Relaxed structures from a DFT study of N on O's site next to S on O's site in Ga2O3 (C2/m); on the O site with 3 Ga at a mean 1.91 Å and the O site with 3 Ga at a mean 1.87 Å

They can include metastable forms, forms that only their symmetry keeps from distorting, and reference structures, such as a clean host or a free molecule. Many lattices were held, and may come from another functional. Learned potentials proposed many of the starting structures, and made any amorphous part.

A supercell with the defect (68 Ga, 1 N, 100 O and 1 S atoms, net moment 1 μB), relaxed in HSE06:
170
Lattice="-3.3507 -4.5598 -11.2842 -1.3888 -12.1593 5.641 -10.8679 6.0797 -5.6454" pbc="T T T"
Ga -13.489 1.518 -15.27
O -13.065 -4.558 -13.506
O -13.071 -1.526 -13.49
O -13.158 1.491 -13.459
Ga -10.186 -0.024 -12.962
Ga -10.168 -3.048 -12.95
O -9.176 -4.561 -12.659
O -9.18 -1.533 -12.661
Ga -13.428 -6.074 -12.37
Ga -13.41 -3.043 -12.34
Ga -13.427 -0.014 -12.314
O -11.502 -6.053 -11.683
O -11.511 -3.031 -11.656
O -11.52 0.002 -11.653
O -5.376 -4.562 -11.646
O -13.598 -7.534 -11.009
O -7.436 -6.074 -10.917
O -13.569 -4.537 -10.941
O -7.428 -3.04 -10.921
O -13.573 -1.516 -10.924
Ga -11.653 -7.481 -10.344
Ga -11.674 -1.497 -10.251
Ga -5.541 -6.077 -10.228
Ga -11.679 -4.503 -10.247
Ga -5.524 -3.04 -10.238
Ga -11.716 1.526 -10.189
O -9.775 -7.584 -9.859
O -3.629 -6.081 -9.919
O -9.762 -4.542 -9.923
O -9.764 -1.507 -9.92
O -9.779 1.533 -9.9
Ga -8.787 -9.123 -9.616
Ga -8.767 -6.057 -9.62
Ga -8.771 -3.024 -9.63
Ga -8.777 0.014 -9.632
O -12.016 -12.222 -9.099
O -5.899 -7.599 -9.077
O -12.029 -6.007 -9.108
O -5.874 -4.556 -9.082
O -12.027 -3.002 -9.087
O -5.871 -1.527 -9.076
O -12.03 0.001 -9.069
S -12.44 -9.123 -8.971
O -12.054 3.045 -9.033
O -8.271 -6.053 -7.861
O -8.315 -3.028 -7.858
O -8.322 0.01 -7.855
O -8.303 -12.175 -7.847
O -8.308 -9.139 -7.849
Ga -5.445 -10.637 -7.317
Ga -5.435 -7.607 -7.309
Ga -11.591 -6.055 -7.325
Ga -5.435 -4.564 -7.306
Ga -11.565 -3.025 -7.315
Ga -5.428 -1.515 -7.302
Ga -11.569 0 -7.297
Ga -11.578 3.033 -7.277
O -4.462 -12.153 -7.052
O -10.586 4.551 -7.052
O -10.537 -10.711 -6.95
Ga -11.484 -9.158 -7.003
O -4.453 -9.124 -7.022
O -4.47 -6.092 -6.995
O -10.578 -4.539 -7.037
O -4.47 -3.041 -6.984
O -10.573 -1.511 -7.02
O -10.581 1.517 -7.009
N -10.528 -7.566 -6.923
Ga -8.656 -13.688 -6.682
Ga -8.631 -10.66 -6.677
Ga -8.6 -7.586 -6.702
Ga -8.665 -4.549 -6.699
Ga -2.567 -3.043 -6.671
Ga -8.662 -1.514 -6.702
Ga -8.674 1.515 -6.684
O -6.762 -13.688 -6.006
O -6.761 -10.648 -6.001
O -6.77 -7.608 -6.006
O -12.925 -6.068 -6.013
O -6.772 -4.55 -6.008
O -6.777 -1.513 -6.01
O -6.779 1.518 -6.003
O -12.951 -9.138 -5.89
O -8.808 -12.177 -5.267
O -8.808 -9.151 -5.26
O -8.804 -6.049 -5.278
O -2.723 -4.571 -5.251
O -8.831 -3.033 -5.298
O -2.717 -1.516 -5.253
O -8.833 -0.003 -5.287
O -8.833 3.021 -5.286
Ga -6.919 -12.17 -4.587
Ga -6.933 -9.13 -4.587
Ga -13.105 -7.602 -4.561
Ga -6.939 -6.07 -4.597
Ga -6.942 -3.041 -4.615
Ga -6.941 -0.015 -4.603
Ga -6.943 2.99 -4.596
O -11.142 -7.611 -4.359
O -5 -15.201 -4.285
O -5.011 -12.163 -4.276
O -5.025 -9.119 -4.272
O -5.038 -6.083 -4.257
O -11.16 -4.561 -4.298
O -11.163 -1.516 -4.288
O -5.034 -0.001 -4.255
O -11.163 1.52 -4.273
O -5.041 -3.037 -4.248
Ga -4.006 -13.683 -3.984
Ga -4.033 -10.639 -3.987
Ga -10.148 -9.124 -3.97
Ga -4.04 -7.599 -3.98
Ga -10.167 -6.077 -4.017
Ga -4.059 -4.559 -3.964
Ga -10.175 -3.039 -4.011
Ga -4.051 -1.521 -3.963
Ga -10.174 0.001 -3.994
Ga -10.167 3.037 -3.981
O -7.27 -10.647 -3.433
O -7.282 -7.6 -3.448
O -7.275 -4.552 -3.448
O -7.285 -1.527 -3.449
O -7.29 1.49 -3.434
O -3.678 -13.655 -2.171
O -3.59 -10.631 -2.209
O -9.71 -9.122 -2.203
O -3.591 -7.592 -2.206
O -9.716 -6.093 -2.248
O -3.595 -4.556 -2.193
O -9.706 -3.035 -2.246
O -3.586 -1.521 -2.193
O -3.57 1.515 -2.203
Ga -6.83 -10.633 -1.659
Ga -6.808 -7.599 -1.686
Ga -6.818 -4.554 -1.684
Ga -6.805 -1.515 -1.689
O -5.835 -9.118 -1.376
O -5.841 -6.076 -1.37
O -11.96 -4.558 -1.401
O -5.857 -12.146 -1.347
O -5.842 -3.036 -1.347
Ga -3.924 -9.115 -1.054
Ga -10.077 -7.605 -1.07
Ga -10.049 -4.56 -1.096
Ga -3.947 -12.142 -1.034
Ga -3.93 -6.077 -1.042
Ga -3.928 -3.037 -1.035
Ga -3.914 0.002 -1.04
O -2.038 -9.112 -0.374
O -8.154 -7.623 -0.395
O -2.044 -6.075 -0.363
O -8.168 -4.558 -0.409
O -2.045 -3.043 -0.343
O -10.251 -6.144 0.276
O -4.096 -10.634 0.364
O -4.094 -7.6 0.36
O -4.104 -4.556 0.369
Ga -8.295 -6.192 0.942
Ga -2.202 -10.64 1.032
Ga -2.206 -7.6 1.043
Ga -2.209 -4.558 1.052
O -6.415 -9.13 1.37
O -6.415 -6.092 1.375
Ga -5.426 -10.646 1.668
Ga -5.421 -7.614 1.668
O -2.535 -12.154 2.207
O -2.545 -9.123 2.193
O -2.556 -6.078 2.197
Ga -2.081 -12.157 3.983
Ga -2.088 -9.121 3.968
